{"formula": "amorphous H12Si108 (a-Si:H, 10 at.% H)", "case": "reaction Si-Si + H2O → Si-OH + H-Si of one molecule with one Si-Si bond, at one 2.35 Å bond picked as typical, with the attacked Si bonded to 4 Si, and the leaving Si to 4 Si at angles of 98°, 100° and 102° to the bond, with the molecule beside it, before it reacts", "xc": "r²SCAN+rVV10", "remark": "a learned potential made the glass", "Si(attacked)–Si(leaving) distance [Å]": 2.36, "distance of the molecule's oxygen atom from the attacked silicon atom [Å]": 2.95, "separation between the incoming molecule's O and the transferred H [Å]": 0.98, "d(Si_leaving–H_transferred) [Å]": 3.19}
{"formula": "amorphous Si40C44H60 (SiC:H, [H] = 42 at.%)", "case": "reaction Si-Si + HCl → Si-Cl + H-Si of one molecule with one Si-Si bond, at one 2.4 Å bond picked as typical, with the attacked Si bonded to 1 H, 1 C and 2 Si, and the leaving Si to 3 C and 1 Si at angles of 89°, 111° and 119° to the bond, with the molecule beside it, before it reacts", "xc": "r²SCAN+rVV10", "remark": "the glass is a bond-switching model", "Si(attacked)–Si(leaving) distance [Å]": 2.40, "distance of the molecule's chlorine atom from the attacked silicon atom [Å]": 4.30, "separation between the incoming molecule's Cl and the transferred H [Å]": 1.36, "d(Si_leaving–H_transferred) [Å]": 4.97}
{"formula": "SiOₓ (amorphous, x = 1.5, cell formula Si44O66)", "case": "reaction Si-Si + HF → Si-F + H-Si of one molecule with one Si-Si bond, at one 2.42 Å bond picked for a low transition state, with the attacked Si bonded to 2 O and 2 Si, and the leaving Si to 2 O and 2 Si at angles of 101°, 105° and 125° to the bond, in the product", "xc": "r²SCAN+rVV10", "remark": "the glass is a bond-switching model", "Si(attacked)–Si(leaving) distance [Å]": 3.70, "distance of the molecule's fluorine atom from the attacked silicon atom [Å]": 1.63, "separation between the incoming molecule's F and the transferred H [Å]": 2.40, "d(Si_leaving–H_transferred) [Å]": 1.48}
{"formula": "Si-rich hydrogenated amorphous silicon nitride (a-SiN:H, 13 at.% H, Si52N56H16 supercell)", "case": "reaction Si-Si + HF → Si-F + H-Si of one molecule with one Si-Si bond, at one 2.56 Å bond picked for a low transition state, with the attacked Si bonded to 1 H, 2 N and 1 Si, and the leaving Si to 1 N and 3 Si at angles of 89°, 118° and 126° to the bond, with the molecule beside it, before it reacts", "xc": "r²SCAN+rVV10", "remark": "the glass is a bond-switching model", "Si(attacked)–Si(leaving) distance [Å]": 2.56, "distance of the molecule's fluorine atom from the attacked silicon atom [Å]": 3.92, "separation between the incoming molecule's F and the transferred H [Å]": 0.98, "d(Si_leaving–H_transferred) [Å]": 3.96}